First-principles data

compound	symmetry	theory	remark	magnetic moment per atom [μB/atom]
tetragonal Nb5Ra2O9	#123	r²SCAN	-	0.0
trigonal Sc6F	#162	r²SCAN	the magnetic order is undecided	0.3